Simulation summary

HSE06 (partly with r2SCAN force constants) + T-matrix and Boltzmann transport predicts that the point defect Mg<sub>C</sub> in 4H-silicon carbide in P6<sub>3</sub>mc, No. 186 (polytype 4H, site C(k), defect charge +4, Mg relaxed off-site (akin to interstitial + adjacent vacancy), scattering by free carriers excluded, direction-averaged) (remark: the same calculation in r2SCAN missed its lab check on dopants that give free carriers; the defect's scattering is probably a little low; rough, as it's largely extrapolated to long waves; from a small supercell, whose images affect the defect strongly; rough, as an atom is too loosely held to be harmonic) has a phononic thermal conductivity at 300 K with 1 × 10²¹ defects per cubic centimetre of 36.5 W m-1 K-1.

r2SCAN + T-matrix and Boltzmann transport gives Be on Ga's site in zinc-blende GaAs in F-43m (charge -1, no free-carrier scattering, 1e20 defects/cm³) (remark: this method missed its lab check on dopants that give free carriers; the defect's scattering is probably a little low) a phonon thermal conductivity at 300 K with defect-induced force-constant changes but no mass difference of 39.0 W m-1 K-1.

r2SCAN + T-matrix and Boltzmann transport predicts that the point defect Be<sub>Ga</sub> in wurtzite gallium(III) nitride (direction-averaged, q = -1, n<sub>def</sub> = 1e20 cm⁻³, carrier-phonon scattering not included) (remark: this method missed its lab check on dopants that give free carriers; the defect's scattering is probably a little low) has a phonon thermal conductivity at 300 K with defect-induced force-constant changes but no mass difference of 171 W m-1 K-1.

PBEsol (partly with r2SCAN force constants) + T-matrix and Boltzmann transport gives the point defect Al<sub>i</sub> in zinc-blende GeSi (ordered model, q = +1, n<sub>def</sub> = 1×10²⁰ cm⁻³, without phonon-carrier scattering) (remark: the same calculation in r2SCAN missed its lab check on dopants that give free carriers; from a small supercell, whose images affect the defect strongly; the real, disordered material conducts heat much less well) a lattice thermal conductivity κ<sub>L</sub> at 300 K with the defect modeled as a massless force-constant perturbation of 69.8 W m-1 K-1.

PBEsol (partly with r2SCAN force constants) + T-matrix and Boltzmann transport predicts that the point defect Ca<sub>In</sub> in zinc-blende indium(III) phosphide in F-43m, No. 216 (q = -1, n<sub>def</sub> = 1 × 10²⁰ cm⁻³, no scattering by free carriers) (remark: the same calculation in r2SCAN missed its lab check on dopants that give free carriers; the defect's scattering is probably a little low) has a LTC at 300 K with a 20 nm boundary MFP of 3.43 W m-1 K-1, a LTC at 300 K with a 100 nm boundary MFP of 6.70 W m-1 K-1 and a LTC at 300 K with a 1000 nm boundary MFP of 11.1 W m-1 K-1.

r2SCAN + T-matrix and Boltzmann transport gives the point defect Si<sub>Hf</sub> in monoclinic hafnia (neutral, Si relaxed off-center, directionally averaged) (remark: this method missed its lab check; the host's anharmonic force constants fit less well than usual) a k<sub>L</sub> (300 K, defect conc. 1e17 cm⁻³) of 13.0 W m-1 K-1, a κ<sub>L</sub> at 300 K with 1 × 10¹⁸ defects/cm³ of 13.0 W m-1 K-1, a lattice thermal conductivity κ<sub>l</sub> (300 K, 1e19 defects/cm³) of 12.5 W m-1 K-1, a 300 K lattice thermal conductivity at a defect density of 1E20 cm-3 of 9.70 W m-1 K-1 and a phononic thermal conductivity at 300 K with 1 × 10²¹ defects per cubic centimetre of 4.73 W m-1 K-1.

PBEsol (partly with r2SCAN force constants) + T-matrix and Boltzmann transport predicts that the point defect Nb<sub>Al</sub> in sapphire (aluminum oxide) (defects of charge +2, no scattering by free electrons or holes, mean over crystal directions) (remark: the same calculation in r2SCAN missed its lab check on dopants that give free carriers; the defect's scattering is probably a little low; may not be converged in the phonon mesh) has a k<sub>L</sub> (300 K, defect conc. 1e17 cm⁻³) of 36.4 W m-1 K-1, a κ<sub>L</sub> at 300 K with 1 × 10¹⁸ defects/cm³ of 36.2 W m-1 K-1, a lattice thermal conductivity κ<sub>l</sub> (300 K, 1e19 defects/cm³) of 34.5 W m-1 K-1, a 300 K lattice thermal conductivity at a defect density of 1E20 cm-3 of 26.2 W m-1 K-1 and a phononic thermal conductivity at 300 K with 1 × 10²¹ defects per cubic centimetre of 12.9 W m-1 K-1.

r2SCAN + T-matrix and Boltzmann transport predicts that the point defect Ti<sub>In</sub> in indium gallium zinc oxide in R3m, No. 160 (ordered structure, charge state +1, phonon-carrier scattering neglected, defect concentration 1×10²⁰ cm⁻³, directionally averaged) (remark: this method missed its lab check on dopants that give free carriers; the defect's scattering is probably a little low; the change in the bonds probably reaches beyond the atoms calculated; the real, disordered material conducts heat much less well) has a LTC at 300 K with a 20 nm boundary MFP of 5.26 W m-1 K-1, a LTC at 300 K with a 100 nm boundary MFP of 9.14 W m-1 K-1 and a LTC at 300 K with a 1000 nm boundary MFP of 15.5 W m-1 K-1.

PBEsol (partly with r2SCAN force constants) + T-matrix and Boltzmann transport gives the point defect Na<sub>Mg</sub> in B1 magnesia (q = -1, n<sub>def</sub> = 1 × 10²⁰ cm⁻³, no scattering by free carriers) (remark: the same calculation in r2SCAN missed its lab check on dopants that give free carriers; the defect's scattering is probably a little low) a phonon thermal conductivity at 300 K with defect-induced force-constant changes but no mass difference of 50.1 W m-1 K-1.

HSE06 (partly with r2SCAN force constants) + T-matrix and Boltzmann transport predicts that the point defect B<sub>Al</sub> in cubic aluminium phosphide (neutral, defect concentration 1 × 10²⁰ cm⁻³) (remark: the same calculation in r2SCAN missed its lab check) has a LTC at 300 K with a 20 nm boundary MFP of 11.4 W m-1 K-1, a LTC at 300 K with a 100 nm boundary MFP of 24.2 W m-1 K-1 and a LTC at 300 K with a 1000 nm boundary MFP of 46.2 W m-1 K-1.

r2SCAN + T-matrix and Boltzmann transport gives a vacancy on Ga's site in zinc-blende GaP in F-43m (charge -3, no free-carrier scattering, 1e20 defects/cm³) (remark: this method missed its lab check on dopants that give free carriers; the defect's scattering is probably a little low; the change in the bonds probably reaches beyond the atoms calculated; a lower structure may have been missed; this charge state may not be the stable one) a LTC at 300 K with a 20 nm boundary MFP of 5.39 W m-1 K-1, a LTC at 300 K with a 100 nm boundary MFP of 10.3 W m-1 K-1 and a LTC at 300 K with a 1000 nm boundary MFP of 18.4 W m-1 K-1.

HSE06 (partly with r2SCAN force constants) + T-matrix and Boltzmann transport gives a boron atom occupying a zinc lattice site in ZnO (zinc(II) oxide) (charge +1, no free-carrier scattering, 1e20 defects/cm³, averaged over directions) (remark: the same calculation in r2SCAN missed its lab check on dopants that give free carriers; the defect's scattering is probably a little low) a phonon thermal conductivity at 300 K with defect-induced force-constant changes but no mass difference of 42.4 W m-1 K-1.

HSE06 (partly with r2SCAN force constants) + T-matrix and Boltzmann transport gives the point defect Si<sub>Be</sub> in wurtzite beryllia in P6<sub>3</sub>mc, No. 186 (q = +2, n<sub>def</sub> = 1 × 10²⁰ cm⁻³, no scattering by free carriers) (remark: the same calculation in r2SCAN missed its lab check on dopants that give free carriers; the defect's scattering is probably a little low) a lattice thermal conductivity perpendicular to the c axis at 300 K of 206 W m-1 K-1 and a c-axis lattice thermal conductivity κ<sub>L</sub> at 300 K of 198 W m-1 K-1.

HSE06 (partly with r2SCAN force constants) + T-matrix and Boltzmann transport predicts that the point defect In<sub>Ge</sub> in argutite (germania) (direction-averaged, q = -1, n<sub>def</sub> = 1e20 cm⁻³, carrier-phonon scattering not included) (remark: the same calculation in r2SCAN missed its lab check on dopants that give free carriers; the defect's scattering is probably a little low) has a LTC at 300 K with a 20 nm boundary MFP of 13.1 W m-1 K-1, a LTC at 300 K with a 100 nm boundary MFP of 22.1 W m-1 K-1 and a LTC at 300 K with a 1000 nm boundary MFP of 33.0 W m-1 K-1.

r2SCAN + T-matrix and Boltzmann transport gives H on N's site in BN in F-43m (charge -2, H relaxed off the site, like an interstitial beside a vacancy, no free-carrier scattering) (remark: this method missed its lab check on dopants that give free carriers; the defect's scattering is probably a little low) a k<sub>L</sub> (300 K, defect conc. 1e17 cm⁻³) of 813 W m-1 K-1, a κ<sub>L</sub> at 300 K with 1 × 10¹⁸ defects/cm³ of 798 W m-1 K-1, a lattice thermal conductivity κ<sub>l</sub> (300 K, 1e19 defects/cm³) of 683 W m-1 K-1, a 300 K lattice thermal conductivity at a defect density of 1E20 cm-3 of 358 W m-1 K-1 and a phononic thermal conductivity at 300 K with 1 × 10²¹ defects per cubic centimetre of 122 W m-1 K-1.

PBEsol (partly with r2SCAN force constants) + T-matrix and Boltzmann transport predicts that the point defect Mo<sub>Al</sub> in w-aluminum nitride (defects with charge +1 and 2 unpaired electrons, no phonon scattering by free carriers, mean over crystal directions) (remark: the same calculation in r2SCAN missed its lab check on dopants that give free carriers; the defect's scattering is probably a little low; leaves out scattering by the defect's spin or reorientation) has a k<sub>L</sub> (300 K, defect conc. 1e17 cm⁻³) of 311 W m-1 K-1, a κ<sub>L</sub> at 300 K with 1 × 10¹⁸ defects/cm³ of 299 W m-1 K-1, a lattice thermal conductivity κ<sub>l</sub> (300 K, 1e19 defects/cm³) of 240 W m-1 K-1, a 300 K lattice thermal conductivity at a defect density of 1E20 cm-3 of 121 W m-1 K-1 and a phononic thermal conductivity at 300 K with 1 × 10²¹ defects per cubic centimetre of 37.1 W m-1 K-1.